Calculated properties

1. N3H (space group #9): r2SCAN+rVV10 electron density-of-states effective mass 10 m_e, CB effective density of states at room temperature 8.2e+20 cm^-3, energy distance from the lowest conduction band to the next 0.00 eV, hole effective mass 23 m_e, hole density-of-states effective mass 21 m_e, 300 K effective density of valence-band states NV 2.5e+21 cm^-3
2. intermetallic MgAg2In (space group #123): DFT (r2SCAN) ε2^inter(3 eV) 8.5, ε2^inter(5 eV) 1.7
3. MgPTe3 (space group C2/m): r2SCAN+rVV10 in-plane electron mass 0.37 m_e, electron density-of-states effective mass 0.77 m_e, CB effective density of states at room temperature 1.7e+19 cm^-3, energy distance from the lowest conduction band to the next 0.16 eV, hole effective mass 0.66 m_e, hole eff. mass (in-plane) 0.48 m_e
4. intermetallic LaYAu2Ga2 (space group #164): DFT (r2SCAN) E_form -0.89 eV per atom
5. Y2AuO4 (space group I4/mmm): DFT (r2SCAN) bare intraband plasma frequency ħω_p 4.07 eV, minimum unscreened plasma energy over polarizations 0.01 eV, energy of the lowest-lying plasmon 2.10 eV, interband absorption onset energy 3.26 eV, transparency bandwidth above the plasmon resonance 1.16 eV, opaque-surface solar absorptance α_sol 55 %
6. calcium cerium zirconium arsenide (Ca2CeZrAs4) (space group #10): DFT (r2SCAN) mean atomic volume 24.8 Å³ per atom
7. PbCu(SO4)(OH)2 (space group P21/m): r2SCAN+rVV10 46 component of the elastic stiffness tensor in Voigt notation 0.0 GPa
8. CaZn2(AsO4)2·4H2O (space group Pc): DFT (r2SCAN) energy offset between the first and second valence bands 0.00 eV
9. intermetallic Sc3PdAg2 (space group #123): DFT (r2SCAN) K0 98 GPa
10. intermetallic CuAgZnGa (space group #99): DFT (r2SCAN) Bader partial charge averaged over Cu sites -0.18 e, Bader partial charge averaged over Ag sites -0.17 e, Bader partial charge averaged over Zn sites 0.22 e, Bader partial charge averaged over Ga sites 0.14 e
11. NpH2F4 (space group #10): r2SCAN+rVV10 average Bader volume per Np atom 15.7 Å^3, average Bader volume per H atom 9.1 Å^3, average Bader volume per F atom 14.8 Å^3
12. LaZn2Ge (space group P4/mmm): DFT (r2SCAN) magnitude of e²qQ/h at the Zn site 3.82 MHz, max. NQR freq. (Zn) 1.10 MHz, Vzz(Ge) 16.9 ×10²¹ V/m², quadrupole asymmetry parameter for germanium 0.00, magnitude of e²qQ/h at the Ge site 80.2 MHz, max. NQR freq. (Ge) 13.4 MHz
13. intermetallic CrAu2 (space group #12): DFT (r2SCAN) size of the spin moment per chromium atom with spin-orbit interaction included 3.68 μ_B
14. cesium neptunium vanadium bromide (CsNpVBr6) (space group #149): r2SCAN+U+rVV10 E_form -1.68 eV per atom
15. potassium lanthanum cadmium chloride (KLaCdCl6) (space group #163): r2SCAN+rVV10 electron density-of-states effective mass 1.9 m_e, CB effective density of states at room temperature 6.7e+19 cm^-3, energy distance from the lowest conduction band to the next 0.00 eV, hole effective mass 14 m_e, hole density-of-states effective mass 19 m_e, 300 K effective density of valence-band states NV 2.1e+21 cm^-3
16. MnGeF6 (space group #148): r2SCAN+U paramagnetic Curie–Weiss temperature -10 K